DFT results

r2SCAN gives the (331) surface of ScHf7Au8In8 in F-43m a surface energy of 1.69 J/m².

r2SCAN predicts that a (0001)-oriented surface of rhombohedral lithium gallium nitride (Li3Ga6N7) in R-3m, #166 has a surface energy of 0.70 J/m².

r²SCAN+rVV10 predicts that rhombohedral MgNiAl6Nb2V6O32 in R3, #146 has a density of 3.60 g/cm³, an energy above competing phases of 162 meV/atom and a cohesive energy of 6.04 eV/atom.

HSE06 predicts that triclinic Ga7Ti8SbO28 in P1, #1 has a volume of 12.9 Å³ per atom.

HSE06 with spin-orbit coupling where it matters, averaged at 300 K, over all directions gives AgMgBeAlTe4 in Pc (carriers: holes) a mean hole mass in HSE06 of 0.62 mₑ.

r2SCAN gives a (001)-oriented monoclinic NaLaMgTeO6 surface in P2_1, #4 a surface energy of 0.98 J/m².

r2SCAN gives tetragonal CaSiP2 in I-42d, #122 a volume of 21.6 Å³ per atom.

r2SCAN gives Sc2Ti5Al13 in P4/mmm a formation energy of -0.38 eV per atom.

r²SCAN+D4 gives Ga2SbSe in P-3m1 a barrier to sliding of 1.84 meV/Å² and a barrier to sliding, at the harder gap if there are two of 1.84 meV/Å².

HSE06 gives rhombohedral lithium gold scandium iodide (LiAuSc6I12) in R-3, #148 a theoretical band gap of 1.18 eV.

r2SCAN predicts that the (10-11) surface of MgPt3Al4 in R-3m has a surface energy of 1.27 J/m².

HSE06 predicts that Li2LuHfN3 in R3m has a theoretical least direct gap of 3.00 eV and a theoretical band gap with spin-orbit coupling of 2.33 eV.

HSE06 predicts that tetragonal Sr2CaGa2S5F2 in I-4m2, #119 has a theoretical band gap of 0.24 eV.

r²SCAN+rVV10 predicts that tetragonal copper magnesium tin telluride (Cu2MgSnTe4) in I-42m, #121 has a density of 5.49 g/cm³, an energy above competing phases of 28 meV/atom and a cohesive energy of 3.30 eV/atom.

r2SCAN predicts that tetragonal ScCuAl2 intermetallic in P4/mmm, #123 has a density of 4.23 g/cm³, a cohesive energy of 4.13 eV/atom and a states at Fermi level of 0.239 per eV per atom.

r2SCAN predicts that orthorhombic nickel aluminum oxide (NiAl2O4) in Imma, #74 (elements: metals) has an energy of the cheapest swap of two unlike atoms of -0.07 eV.